Computed values

reaction Ru(acac)2(CO)2(g) + 8 O2(g) → Ru(s) + 10 CO2(g) + 2 CO(g) + 7 H2(g), acac: acetylacetonate; RPBE//rev-vdW-DF2 (remark: this method missed its lab check, putting depositions too far uphill); electronic reaction energy ΔEr: -28.61 eV; reaction free energy ΔG(T = 200 °C, pi = 1 bar for each gas): -35.85 eV; reaction free energy ΔG(T = 300 °C, pi = 1 bar for each gas): -37.09 eV; reaction free energy ΔG(T = 400 °C, pi = 1 bar for each gas): -38.34 eV
post-reactive complex for MoO₂Br₂ + Si₂H₆ → MoH(O)₂Br + SiH₃SiH₂Br (ligand exchange, gas phase), S = 0; ωB97X-D3(BJ); distance between the Si and Br atoms that become bonded in the reaction: 2.26 angstrom; Si-Br Mayer bond order (bond formed by the reaction): 0.97
adsorbate-free CoSi₂(111) cut to expose an intact Si-Co-Si sandwich layer, surface Co atom (bonded to 7 Si, and to S of the adsorbate; 0.3 Å below the adsorbate-free surface's top heavy atom) beside intact adsorbed BuSH, coverage 0.91 × 10¹⁴ cm⁻²; r²SCAN+rVV10; shortest Co–Si bond length: 2.28 angstrom; largest bonded Co–Si distance: 2.53 angstrom; interatomic distance of the Co-S bond (substrate to adsorbate): 2.25 angstrom
aqueous conversion of [In(H2O)6]³⁺ (octahedral, singlet) to [In(H2O)8]³⁺ (dodecahedral, singlet), mass-balanced with liquid-phase water; ωB97M-V/SMD//B3LYP-D4 with 12 explicit outer waters and a learned potential's vibrations (remark: not checked against measurements; unsure by about 10 kJ/mol); standard Gibbs free energy change at 25 °C: 30.0 kJ mol⁻¹
Si(100)-(2×1):H,OH with one of each on every dimer and all OH along the same edge of the row, O atom (in C5H8O2; bonded to H and C; accepting an H bond from O, donating an H bond to O) of reacted acetylacetone (enol) (inserted into a surface Si-Si bond), coverage 0.85 × 10¹⁴ cm⁻²; r²SCAN+rVV10 (remark: other products may be lower); O-H bond distance: 0.98 angstrom; O-C bond distance: 1.37 angstrom; H···A distance as acceptor A in O–H···A: 1.81 angstrom; H···O distance of the donated hydrogen bond: 1.76 angstrom; height h above the top non-H atom of the adsorbate-free slab: 1.6 angstrom
one Hf atom filling a monovacancy 5.2 Å beneath the Rh(110) surface; rev-vdW-DF2 (remark: this method missed its lab check on pure metals); E_sub (Hf replacing Rh, solid Hf and Rh as references): -2.50 eV
amorphous InZnO_x (In/Zn = 1/1), O atom (neighbours Zn at 2.03 Å (which has 4 O), In at 2.09 Å (5 O), In at 2.19 Å (6 O), In at 2.27 Å (6 O)), melt-quench model no. 1, without defects, 1 eV smearing, energy calibration from the experimental ZnO peak position; LAK with a full core hole on r²SCAN geometries (remark: not checked against measurements; a learned potential made the glass); σ_peak (O K-edge absorption, 1st of 3 peaks): 1.00 Mb; X-ray absorption cross-section σ at the 2nd of 3 O K-edge peaks: 0.66 Mb; O K-edge XANES peak cross-section (peak 3 of 3): 0.75 Mb
beta-silicon nitride, boron substitutional on silicon neighboring a carbon substitutional on nitrogen (B_Si–C_N), charge +1, spin 1/2, on the N site with 3 Si at a mean 1.73 Å, about C1 symmetry, nucleus: Si with 4 N at 1.70 to 1.90 Å, 2.71 Å from the atom with the most spin; PBEsol on HSE06 geometries (remark: the isotropic part lacks core polarization); Si-29 contact hyperfine constant: -10.8 MHz; b(²⁹Si) (A∥ = a + 2b): -0.59 MHz
gas-phase reaction Te(NEt2)2 → TeH(NEt2) + EtN=CHMe; PBE0-D3(BJ) (remark: not checked against measurements); heat of reaction at 298 K (ΔH, negative if exothermic): 54.1 kJ mol⁻¹; reaction entropy at a temperature of 298 K and a pressure of 1 bar: 200 J/(mol K)
amorphous multicomponent oxide with In, Ga and Zn cations in a mole ratio of 2:1:3, In atom (bonded to 6 O; 2.74 Å from the defect) (the lower in coupling of 2 such) at interstitial H (charge -1; as a hydroxyl; nearest metals Zn at 2.4 Å, Ga at 2.5 Å, In at 2.7 Å, In at 2.7 Å and In at 2.7 Å); LAK on r²SCAN geometries (remark: such values missed their lab check, which had only other elements; a learned potential made the glass; metals trap two of the electrons, and in HSE06 such forms are almost never as stable as charge +1; includes a lasting rearrangement of the glass); C_Q(¹¹⁵In): -206 MHz
amorphous InZnO_x (In/Zn = 1/3), O atom (bonded to 1 In and 3 Zn; 3.05 Å from the defect) at an O vacancy (charge +2; the missing O was bonded to 1 In and 3 Zn; nearest metals Zn at 1.9 Å, In at 2.6 Å, Zn at 2.7 Å, Zn at 2.7 Å and Zn at 3.1 Å); HSE06 on r²SCAN geometries (remark: such values missed their lab check; a learned potential made the glass); electric quadrupole coupling constant C_Q of the O-17 nucleus: -2.10 MHz
CHC on Hf/N-terminated HfN(100); rev-vdW-DF2 (remark: the program warned about an electronic state); shortest C–Hf bond length between adsorbate and surface: 2.23 angstrom; internal C-C bond length of the adsorbate: 1.29 angstrom; C–H bond length in the adsorbate: 1.09 angstrom